{"formula": "VW2MoCr", "sg": "P21/m", "xc": "r2SCAN", "remark": "metallic, and in good metals electrons carry most of the heat", "bulk over shear modulus": 2.04, "longitudinal sound speed [km/s]": 5.55, "transverse sound speed [km/s]": 3.03, "mean sound speed [km/s]": 3.37, "Debye temperature [K]": 412, "minimum lattice thermal conductivity [W/(m K)]": 1.1}
{"formula": "monoclinic Th2TaVN6", "sg": "#14", "xc": "r2SCAN", "volume [Å³/atom]": 12.3}
{"formula": "triclinic CsLi2TlBr6", "sg": "#1", "xc": "r2SCAN+rVV10", "electron density of states mass [m_e]": 0.97, "effective density of conduction states at 300 K [per cm³]": 2.4e+19, "distance to the next conduction band [eV]": 3.68, "hole mass [m_e]": 3.1, "hole density of states mass [m_e]": 5.0, "effective density of valence states at 300 K [per cm³]": 2.8e+20}
{"formula": "orthorhombic ZrAs2O7 (zirconium pyroarsenate)", "sg": "#58", "xc": "r2SCAN", "energy above hull [meV/atom]": 42, "cohesive energy [eV/atom]": 5.14, "density [g/cm³]": 3.28}